[DFT-PBEsol] barium zinc oxide BaZn2O3 (space group Immm): enthalpy of formation = -1.87 eV/atom
[DFT (LDA)] osmium thallium bromide OsTlBr6 (space group R-3m) (remark: doubtful: it includes the strain energy of another functional's geometry): enthalpy of formation = -0.80 eV/atom
[TPSS] MgSc3Au2 intermetallic (space group P4/mmm) (remark: doubtful: it includes the strain energy of another functional's geometry): enthalpy of formation = -0.54 eV/atom
[LAK] lutetium hafnium nitride Lu3HfN4 (space group Cmmm) (remark: doubtful: it includes the strain energy of another functional's geometry): enthalpy of formation = -1.96 eV/atom